magnesite (MgCO3) in R-3c by PBE+D3 -> calculated band gap 5.04 eV
Sb2Se2Te in #166 by vdW-DF -> calculated band gap 0.46 eV
PdAuBi8 in #21, in the PdAuSn8 lattice by DFT-r2SCAN -> density of states within about 0.2 eV of the Fermi level 0.506 states/eV per atom
HfSnS2Se2 in P2/m, +3% biaxial strain in the (100) plane by PBE+D3(BJ) (remark: without LO-TO splitting) -> top optical phonon 282 cm⁻¹